Simulation summary

gas-phase ion-pair formation e⁻ + EtOH → CH2OH⁺ + CH3⁻ + e⁻, parent molecule: ethanol; ωB97M-V//ωB97X-D3(BJ) (remark: not checked against measurements); thermodynamic threshold (T = 0 K) 11.10 eV
amorphous indium gallium zinc oxide with an atomic ratio of In:Ga:Zn = 2:1:3, O atom (bonded to 1 In, 2 Ga and 1 Zn; 2.90 Å from the defect) at an O vacancy (charge 0; the missing O was bonded to 2 In and 1 Zn; nearest metals Zn at 1.7 Å, In at 1.9 Å, In at 2.1 Å, In at 3.3 Å and Zn at 3.5 Å); HSE06 on r2SCAN geometries (remark: such values missed their lab check; a learned potential made the glass; it may ionize in a larger cell); C_Q(¹⁷O) 3.94 MHz